Calculated properties

According to r2SCAN meta-GGA, tetragonal BaO2 (+2.4% [001]/[110] shear strain) has an energy relative to the unstrained cell of 0.929 meV/atom and a shear stress of 0.750 GPa.